DFT results

IrSi in Pnma, no. 62, unsupported nanowire of diameter 0.58 nm with its axis along [010], made, 6 atoms/cell, cell formula Ir3Si3, 300 K, I ∥ wire axis / r²SCAN (remark: not checked against measurements; magnetic here, unlike the bulk, perhaps spuriously; its moments gain little, and may vanish with more k-points) / ballistic conductance Gb with EF shifted by -0.2 eV 2.65 G₀ / ballistic conductance Gb with EF shifted by -0.1 eV 2.19 G₀ / ballistic conductance Gb with EF shifted by +0.1 eV 1.75 G₀ / ballistic conductance Gb with EF shifted by +0.2 eV 2.08 G₀
gas-phase reaction Zn(C2H5)F → Zn(C2H5) + F / optB88-vdW//PBE0-D3(BJ) (remark: not checked against measurements) / ΔHr(T = 298 K) 534.9 kJ/mol
gaseous PF2Br, name: bromodifluorophosphine / binary-encounter-Bethe (BEB) theory on Hartree-Fock orbitals with an ωB97M-V threshold (remark: not checked against measurements) / 100 eV total electron ionisation (EI) cross-section 7.93 Å² / 200 eV total electron ionisation (EI) cross-section 6.54 Å² / 500 eV total electron ionisation (EI) cross-section 3.99 Å² / 1000 eV total electron ionisation (EI) cross-section 2.46 Å²
Sn in place of one Ni atom 3.3 Å below the Ni/Si-terminated NiSi(010) surface, axes b < a < c / BEEF-vdW on rescaled rev-vdW-DF2 geometries (remark: the same calculation in rev-vdW-DF2 missed its lab check on pure metals; metastable, as a structure with a displaced host atom lies over 1 eV lower) / substitution energy (Sn taken from solid α-Sn, Ni returned to ferromagnetic solid Ni) 3.79 eV / solute segregation energy (zero at the corresponding site 5.0 Å deep, negative where this site is more stable) -0.15 eV
polar orthorhombic (Pca21) ZrO2 with Sc on 6.25% of the cation sites and compensating vacancies on 1.56% of the O sites, (001) film, +2% biaxial strain, one Zr30Sc2O63 SQS / r2SCAN+rVV10 (remark: not checked against measurements) / a-axis length 5.365 Å / b lattice parameter 5.161 Å / c-axis length 5.035 Å
Ag5Sr in P6/mmm, no. 191, at the r2SCAN equilibrium geometry / r2SCAN + spin-orbit coupling + Boltzmann transport with a constant mean free path (remark: the same calculation in r2SCAN missed its lab check) / ordinary Hall effect (OHE) coefficient in a weak a-axis magnetic field at 295 K (negative for electrons) -1.56 ×10⁻¹⁰ m³/C / low-field ordinary Hall coeff. (295 K, B ∥ c, n-type negative) -3.13 ×10⁻¹⁰ m³/C / orientationally averaged weak-field ordinary Hall coefficient at 295 K -2.08 ×10⁻¹⁰ m³/C
vacancy-compensated antipolar Pbca-ZrO2 (12.5 cation% Gd, 6.25 cation% Si, 3.12% of O sites vacant), zero pressure, one Zr26Gd4Si2O62 SQS / r2SCAN+rVV10 / average effective coordination number of Gd 7.0 / mean Gd bond length 2.343 Å / average effective coordination number of Zr 6.4 / mean Zr bond length 2.135 Å / average effective coordination number of Si 4.4 / mean Si bond length 1.693 Å
zinc blende CdS in F-43m, no. 216, C in an interstitial position / HSE06 (remark: a lower state may be missing; a charge may not be stable; this method missed its lab check) / highest stable charge state 4 e
m-HfO2, H in an interstitial position adjacent to Nb replacing Hf, charge 0, C1 symmetry, local vibrational mode: the 2nd highest of 3 / r²SCAN / fractional contribution of the defect's hydrogen atom to the kinetic energy of the mode 0.95 / mode kinetic energy fraction on O at 2.11 Å from the defect's H 0.03
Al2Cu in I4/mcm, no. 140, V_Al–Br complex, Br neighboring 6 Al and 4 Cu, vacancy creation included, reference states: Br2(g) for added Br, elemental aluminum for removed Al / RPBE on rescaled r2SCAN geometries (remark: not checked against measurements) / heat of solution without zero-point correction 1.92 eV / dissolution energy with r2SCAN zero-point correction 1.93 eV
diamond cubic Si in Fd-3m, Sn on Si's site next to interstitial F, charge 0, spin 1/2, about Cs symmetry, nucleus: Si with 4 Si at 2.33 to 2.37 Å, 3.22 Å from the atom with the most spin, mean of 2 alike / PBEsol on HSE06 geometries (remark: this charge is never the stable one; probably depends on the cell's size; the isotropic part lacks core polarization) / A_iso(²⁹Si) -22.0 MHz / A_dip(²⁹Si) (A∥ = A_iso + 2A_dip) 0.10 MHz
low-density non-crystalline InGaZnO4 (mass density 5.53 g/cm³), Zn atom (bonded to 4 O at 1.88 to 2.03 Å), sample 2, generated by quenching, no defect introduced / LAK on r2SCAN geometries (remark: such values missed their lab check; a learned potential made the glass) / ⁶⁷Zn C_Q -25.6 MHz
Si3N4, struck Si lattice atom, β-Si3N4 structure, PKA coordinated by 4 N, 182-atom supercell, 0 K, recoil direction [-0.9 -0.1 1 -0.09], 56° from the direction to a bonded neighbor, impact parameter 1.3 Å with the N atom 3.0 Å ahead, single trajectory at a PKA energy of 81 eV / PBEsol on r2SCAN geometries (remark: not checked against measurements) / max. PE over trajectory frames (perfect lattice taken as zero) 52.18 eV
the reaction Ru(C2H5)(CO)* → Ru(CO)* + C2H5* on Ru(10-11) / harmonic transition-state theory on RPBE//rev-vdW-DF2 / log10 kf(200 °C) in s⁻¹ 8.6 / log10 kf(300 °C) in s⁻¹ 9.3 / log10 kf(400 °C) in s⁻¹ 9.8 / log10 of the backward rate constant in site⁻¹ s⁻¹ at 300 °C and unit coverages 9.3
180° domain wall on the (31-40) plane in wurtzite InN, IDB*-type boundary kinked every 3½ cells, advancing by displacement of its kinks, biaxially strained by -4% in the plane normal to the polar axis / HSE06 on r2SCAN+rVV10 geometries (remark: not checked against measurements; small changes of the gap are unreliable) / calculated E_gap (of a single domain, on the supercell's k-mesh) 0.66 eV / calculated E_gap (with the walls, on the supercell's k-mesh) 0.73 eV / ΔEv (relative to single domain) 0.00 eV / conduction band edge relative to a single domain's 0.07 eV
amorphous In-Zn-O with In:Zn = 1:3, O atom (neighbours In at 2.13 Å (which has 6 O), In at 2.15 Å (6 O), In at 2.16 Å (6 O), Zn at 2.28 Å (3 O); 3.62 Å from the defect) at an O vacancy (charge 0; the missing O was bonded to 1 In and 3 Zn; nearest metals Zn at 1.7 Å, Zn at 1.9 Å, In at 2.2 Å, Zn at 2.4 Å and Zn at 3.1 Å) / r2SCAN ΔSCF (remark: not checked against measurements; a learned potential made the glass; it may ionize in a larger cell) / ΔBE(O 1s) relative to the O mean in the defect-free film -0.37 eV
the (20-23)[1-210] symmetric tilt grain boundary in hcp Zr / r²SCAN / minimum Zr-Zr distance 2.79 Å
3C-SiC, Mn replacing Si, q = +1, 2 unpaired spins, without phonon-carrier scattering / r2SCAN + T-matrix and Boltzmann transport (remark: this method missed its lab check on dopants that give free carriers; the defect's scattering is probably a little low; leaves out scattering by the defect's spin or reorientation; may not be converged in the phonon mesh) / κL at room temperature with 1 × 10¹⁷ defects/cm³ 504 W/(m K) / lattice thermal conductivity κL (300 K, 1e18 defects/cm³) 495 W/(m K) / lattice thermal conductivity κl (300 K, 1e19 defects/cm³) 436 W/(m K) / lattice thermal conductivity at room temperature for a defect concentration of 1 × 10²⁰ cm⁻³ 279 W/(m K) / lattice thermal conductivity at room temperature for a defect concentration of 1 × 10²¹ cm⁻³ 134 W/(m K)
aqueous cleavage of the Si-O bond of Si(OH)2-O in the ring Si(OH)2O(Si(OH)2O)3 (a cluster model of SiO2) by HF2⁻, microsolvated by 3 extra waters, 1 mol/L etchant, associative route / ωB97M-V/SMD//B3LYP-D4 (remark: this method missed its lab check) / relative electronic energy of the pre-reactive complex (separated reactants set to zero) -99.7 kJ/mol / ΔE_elec of TS1 (Si–F formation, H transfer) vs. separated reactants -59.7 kJ/mol / electronic energy of formation of the first intermediate (adduct) from the isolated reactants -89.9 kJ/mol / relative electronic energy of TS2 (H transfer, separated reactants as zero) -69.0 kJ/mol / relative electronic energy of the second intermediate (adduct, separated reactants set to zero) -72.6 kJ/mol / electronic energy of the third saddle point (H transfer) relative to the separated-reactant limit -64.5 kJ/mol
D022 Al3Ti in I4/mmm, D022 structure / LAK (remark: not checked against measurements) / (ρ₀λ)_a, constant mean free path 14.0 ×10⁻¹⁶ Ω m² / ρ₀λ product along c (constant mean free path approximation) 14.9 ×10⁻¹⁶ Ω m² / directionally averaged resistivity–mean free path product, constant-λ approximation 14.3 ×10⁻¹⁶ Ω m²
a-TiO2 with a surface OH coverage of 4.1 per nm², reaction C4H12NOSi* + H* → C4H13NOSi at a full inhibitor layer of bis(dimethylamino)dimethylsilane (bound by SiMe2(NMe2)2 + H* → SiC4H12N* + C2H7N; 2.0 per nm²), 1.46 nm² of surface per supercell / HSE06-D3(BJ)//r2SCAN+rVV10 (remark: r2SCAN+rVV10 missed its lab check on layers' densities and losses; one patch of a glass that a learned potential made) / reaction energy before product desorption 0.06 eV / E_rxn, separated final state 1.62 eV / energy required to desorb the gaseous product 1.56 eV
amorphous In-Ga-Zn oxide (In:Ga:Zn = 4:2:3), O atom (neighbours Ga at 1.84 Å (which has 4 O), Zn at 1.99 Å (4 O), In at 2.22 Å (6 O), In at 2.61 Å (5 O)), defect-free, quenched sample 2, 1 eV broadening, energy scale calibrated to ZnO's measured peak / r2SCAN with half a core hole (remark: not checked against measurements; a learned potential made the glass) / O K-edge σ_abs at peak 1 of 2 1.19 Mb / X-ray absorption cross-section σ at the 2nd of 2 O K-edge peaks 1.39 Mb
aqueous-phase [RuF2(H2O)4], geometry: octahedral, multiplicity: 1 / B3LYP-D4/C-PCM with no outer waters / ruthenium–fluorine bond length 2.072 Å / length of the shortest Ru–OH₂ bond 2.150 Å / longest Ru–O(H2O) bond 2.172 Å
aluminum at the coincidence-lattice interface of ruthenium (0001) with the titanium-terminated (111) face of TiN, areal solute density 1/1.01 nm⁻², commensurate 16:13 surface cells, θ = 13.9°, ε(TiN) = 0.3%, 0.3% / PBEsol (remark: not checked against measurements; an idealized interface, with no sites tried inside the TiN) / segregation energy at the preferred site with respect to the substitutional position in bulk Ru (negative = exothermic) -0.32 eV